{"compound": "initially bare Si(100), with buckled dimers (p(2×2)), after adding 8.5 F per nm²", "system": "one impact of a neutral 25 eV Ar atom, incident along the normal, on a line that passes 0.78 Å from F 1.4 Å above the top and 0.24 Å from Si 0.1 Å below the top, slab at 0 K, at the moment of the greatest force on the projectile", "method": "r2SCAN meta-GGA", "remark": "not checked against measurements; one trajectory, not a mean", "E_pot relative to the resting slab plus the isolated projectile [eV]": 7.37}
{"compound": "hydroxylated m-HfO2(-111) (2.3 terminal + 2.3 bridging OH nm⁻²) after 4.6 nm⁻² OH → Cl exchanges", "system": "one impact of a neutral 25 eV Ar atom, incident along the normal, aimed at a point 0.1 Å from the highest Hf atom, on a line that passes 1.97 Å from Cl 1.2 Å above the top and 0.10 Å from Hf 0.3 Å below the top, slab at 0 K, at the moment of the greatest force on the projectile", "method": "PBEsol on r²SCAN geometries", "remark": "not checked against measurements; one trajectory, not a mean", "E_pot relative to the resting slab plus the isolated projectile [eV]": 17.59}